Simulation summary

## Zr4CN3 in R-3m, No. 166, (01-18) surface plane
RPBE results
adsorption energy of H by RPBE: -0.03 eV
adsorption energy of N by RPBE: -0.11 eV
adsorption energy of H less that of N by RPBE: 0.079 eV

## Pr2Pd2Ag in P4/mbm, (110) surface
r2SCAN meta-GGA results
surface energy: 1.13 J/m²